First-principles data

## CsRbBi2F8 (space group P2/m)
GGA-PBEsol results
remark: doubtful
hole mass (harmonic mean over directions): 2.024 m_e

## AlCo (space group No. 166), (11-20) facet, t_film = 5.4 Å
GGA-PBEsol results
surface energy: 2.07 J/m2

## Ge2Mg3N6Si (space group No. 157)
RPBE results
energy of formation: -0.34 eV/atom

## CdHgS4Zn2 (space group No. 156), neutral Hg vacancy (V_Hg), calculated in a cell of 32 atoms
GGA-PBEsol results
mean outward shift of the defect site's first shell of neighbours: -0.221 Å
largest shift of a host atom: 0.258 Å